crystal  space group  system  method  ML-potential V_I hopping barrier E_mig for the easiest percolating pathway [eV]
Cs6Ba2CaI12  R-3  ion: I, by: vacancy, directions: 1  a learned potential (on structures that it relaxed and DFT didn't)  0.40